scalar-relativistic LDA gives the lithium–yttrium neutral-atom pair in isolation (lowest state found, referenced to the free atoms) (remark: not checked against measurements) an interaction potential at an internuclear distance of 0.1 Å of 8114.4 eV, an interaction potential at an internuclear distance of 0.125 Å of 5617.8 eV, an interaction potential at an internuclear distance of 0.15 Å of 4065.0 eV, an interaction potential at an internuclear distance of 0.2 Å of 2350.2 eV, an interaction potential at an internuclear distance of 0.25 Å of 1510.1 eV and an interaction potential at an internuclear distance of 0.3 Å of 1044.3 eV. rev-vdW-DF2 gives the elementary step CH2NH* → CHNH* + H* at the Co/Si-terminated (100) surface of CoSi (remark: not checked against measurements) a ΔE_rxn (species adsorbed separately) of 0.53 eV. harmonic transition-state theory on optB88-vdW//rev-vdW-DF2 gives Al(C2H5)F* → Al(C2H5)* + F* on the Al-terminated Al3Ti(110) surface (remark: the same calculation in rev-vdW-DF2 missed its lab check on barriers) a log10 of the forward rate constant in s⁻¹ at 200 °C of 7.5, a log10 of the forward rate constant in s⁻¹ at 300 °C of 8.5, a log10 of the forward rate constant in s⁻¹ at 400 °C of 9.2 and a log10 of the reverse reaction rate per site in s⁻¹ at unit coverages and 300 °C of 11.9. HSE06 predicts that Si on Al's site next to a vacancy of Al in alpha-Al2O3 (R-3c) (in the lowest form on its migration path) (remark: not checked against measurements) has a lowest diagonal component of the elastic dipole tensor in its principal axes, for charge state -2 and a Fermi level at the valence band edge (positive if it swells the crystal) of -0.9 eV, an intermediate principal value of the elastic dipole tensor (positive = expansive) for charge state -2, Fermi level at the VBM of 6.0 eV and a largest eigenvalue of the defect force-dipole tensor at charge -2, with the Fermi level at the valence band edge (positive when the defect expands the lattice) of 7.4 eV. DD-r2SCAN predicts that a Lu-on-Hf substitution (LuHf) in baddeleyite-type HfO2 (spin-polarized, total moment 1 μB at charge state 0 and 0 μB at charge state -1) (remark: the same atoms are lower as another defect; the host itself traps this carrier about as well) has a (0/-) defect level above the top of the valence band of 0.99 eV and a (0/-) defect level below the bottom of the conduction band of 5.59 eV. HSE06 on r2SCAN geometries predicts that a Zn atom (bonded to 4 O at 1.88 to 1.99 Å) in a-InGaZnO4 (low density, 5.24 g/cc) (undefected host, quenched structure no. 1) (remark: such values missed their lab check; a learned potential made the glass) has a ⁶⁷Zn quadrupolar coupling constant C_Q of -23.1 MHz. harmonic transition-state theory on rev-vdW-DF2 predicts that the reaction BC* → B* + C* on Si-terminated C54-TiSi2(111) (remark: this method missed its lab check on barriers; the saddle has no imaginary mode on a rigid slab; the surface itself rearranges) has a log10 of the forward rate constant in s⁻¹ at 200 °C of -4.6, a log10 of the forward rate constant in s⁻¹ at 300 °C of -1.5 and a log10 of the forward rate constant in s⁻¹ at 400 °C of 0.7. ωB97M-V//r2SCAN+rVV10 gives the reaction O-H* + HfCl4 → O-HfCl3* + HCl at a full inhibitor layer of acetylacetone (enol) (bound by Hacac + OH* → C5H7O2* + H2O; 2.0 per nm²) on a-TiO2 (4.1 OH/nm²) (surface cell area 1.46 nm²) (remark: not checked against measurements; one patch of a glass that a learned potential made) a ΔE‡ relative to the separated reactants of -1.24 eV, a surface reaction barrier starting from the adsorbed state of 0.87 eV, a shift of the transition-state energy by the inhibitor, inhibited less uninhibited surface, each at its best site of 0.20 eV, a ΔE, separated reactants → adsorbed products of -1.59 eV and a reaction energy from the separated reactants to the separated products of -1.19 eV. ωB97M-V//ωB97X-D3(BJ) predicts that the abstraction reaction RhCl3 + SiH3 → RhCl2 + SiH3Cl in the gas phase (remark: this method missed its lab check on transition metals' reaction enthalpies; a ground state's spin is unsure) has an enthalpy change from reactants to products at 298 K of -275.1 kJ mol⁻¹, a Gibbs free energy of reaction at 100 °C and 1 bar of -271.7 kJ mol⁻¹, a Gibbs free energy of reaction at 200 °C and 1 bar of -270.6 kJ mol⁻¹, a Gibbs free energy of reaction at 300 °C and 1 bar of -269.4 kJ mol⁻¹ and a Gibbs free energy of reaction at 400 °C and 1 bar of -268.3 kJ mol⁻¹. optB88-vdW on rev-vdW-DF2 geometries predicts that an ordered monolayer of the phosphonic acid C12H27O3P (R-PO(OH)2 → RPO3H* + ½ H2, R = dodecyl) on clean molybdenum (110) surface (molecular coverage 4.09 nm⁻², 2 per periodic cell) (remark: not checked against measurements; noisy by about 0.05 eV) has a substrate work function before coating of 4.86 eV. r2SCAN gives Te at the Σ5 (210)[001] symmetric tilt grain boundary in fcc Cu (substituting for Cu 2.6 Å from the boundary plane, one solute atom per 0.86 nm²) (remark: this method missed its lab check) a segregation energy from substitutional solution in bulk copper (negative when the solute is bound) of -0.19 eV. HSE06 on r2SCAN+rVV10 geometries gives the 180° domain wall on (11-20) in wurtzite Al0.917Mg0.042Hf0.042N (the armchair inversion boundary, one random arrangement of 240 sites) (remark: not checked against measurements) a domain wall energy of 263 mJ/m² and a mean Eb for domain wall motion by one step, wall kept flat of 286 mJ/m². r2SCAN on r2SCAN+rVV10 geometries predicts that a C atom (in CH3Cl2Si; bonded to 3 H and Si) of reacted SiMeCl3 (split into CH3Cl2Si (on Ir) and Cl (on Ir)) on bare Ir(111) surface (coverage = 0.98/nm2) (remark: other products may be lower) has a Q_Bader of C (ground state) of -0.80 e, a Bader charge on core-ionised C, counting the hole's positive charge of -1.42 e and an adsorbate Bader electron gain in the core-hole state (overstates charge transfer) of 0.70. HSE06 predicts that monoclinic P21/c Hf0.75Zr0.25O2 with 12.5% cation-site La doping and 3.12% of O sites vacant for charge compensation (relaxed lattice parameters and positions (zero stress), one Hf21Zr7La4O62 SQS, no configurational averaging) (remark: not checked against measurements) has a smallest of the three pseudocubic lattice parameters of 5.212 Å, an intermediate pseudocubic lattice constant of 5.237 Å and a longest cell edge in the pseudocubic setting of 5.365 Å. DD-RSH-CAM gives a W-on-B substitution (WB) in hexagonal BN a nearest-neighbor W-N distance (charge state 0) of 1.91 Å, an off-center distance of the W dopant, charge state 0 of 1.28 Å, a nearest-neighbor W-N distance (charge state -1) of 1.96 Å, an off-center distance of the W dopant, charge state -1 of 1.40 Å, a nearest-neighbor W-N distance (charge state -2) of 2.01 Å and an off-center distance of the W dopant, charge state -2 of 1.41 Å. r2SCAN+rVV10 gives HF on TiN(111) with the next N layer replaced by a full layer of O (coverage 1.08 × 10¹⁴ cm⁻², molecular state) (remark: not checked against measurements; an idealized termination) an adsorption energy (negative if bound) of -0.22 eV. r2SCAN+rVV10 predicts that monoclinic (P21/c) ZrO2 (clamped to the polar phase's (011) plane at +2% biaxial strain, in its own lowest orientation) (remark: not checked against measurements) has a smallest of the three pseudocubic lattice parameters of 4.939 Å, an intermediate pseudocubic lattice constant of 5.049 Å and a longest cell edge in the pseudocubic setting of 5.376 Å. ωB97X-D3(BJ) gives gaseous SeOF4 (name: tetrafluorooxoselenium) a maximum F–Se–O valence angle of 124 °. scalar-relativistic MP2 predicts that the yttrium–gold neutral-atom pair in isolation (lowest state found, referenced to the free atoms) (remark: not checked against measurements) has an interaction potential at an internuclear distance of 0.35 Å of 10416.8 eV, an interaction potential at an internuclear distance of 0.4 Å of 7177.2 eV, an interaction potential at an internuclear distance of 1 Å of 250.9 eV, an interaction potential at an internuclear distance of 1.1 Å of 157.0 eV, an interaction potential at an internuclear distance of 1.2 Å of 99.41 eV and an interaction potential at an internuclear distance of 1.3 Å of 63.34 eV. HISS gives an O vacancy near the interface of HfO2/SiO2 on Si(110) (3.5 Å into the amorphous HfO2 from interface 2, the first interface of SiO2 with HfO2, at a site bonded to 3 Hf) (remark: one site in one model; shallow levels aren't counted; the defect moves or rebonds away from this site; a lower structure may be missing) a thermodynamically stable charge state across the entire band gap of Si of 2 e. HSE06 predicts that a vacancy of O next to a vacancy of O in wurtzite ZnO (P63mc) (net spin 1 μB at charge +1 and 0 μB at charge 0) (remark: one charge is never the lowest (negative U); the pair isn't bound at some charges; such values missed their lab check) has a photoluminescence linewidth at 0 K for recombination of a valence-band hole with the defect in charge state 0 of 0.34 eV. CCSD(T)//PBE0-D3(BJ) predicts that the gas-phase reaction InI3 + H2S → InI2(SH) + HI (remark: not checked against measurements) has a reaction enthalpy change, ΔH_rxn (298 K) of 51.6 kJ mol⁻¹. harmonic transition-state theory on r2SCAN+rVV10//rev-vdW-DF2 gives the reaction Al(N(CH3)2)I* → Al(N(CH3)2)* + I* on Al-terminated γ-TiAl(110) (remark: the same calculation in rev-vdW-DF2 missed its lab check on barriers; the saddle has no imaginary mode on a rigid slab; the slab's lower magnetic state isn't used) a log10 of the forward rate constant in s⁻¹ at 200 °C of 3.9, a log10 of the forward rate constant in s⁻¹ at 300 °C of 5.4, a log10 of the forward rate constant in s⁻¹ at 400 °C of 6.4 and a log10 of the reverse reaction rate per site in s⁻¹ at unit coverages and 300 °C of 12.3. detailed balance with unit sticking on r2SCAN+rVV10//rev-vdW-DF2 gives SiCl(CH3)3 adsorbed on the Ni(111) surface (remark: the same calculation in rev-vdW-DF2 missed its lab check on binding energies) a lg(k_des/s⁻¹) at T = 200 °C of 9.0, a lg(k_des/s⁻¹) at T = 300 °C of 10.1 and a lg(k_des/s⁻¹) at T = 400 °C of 10.9.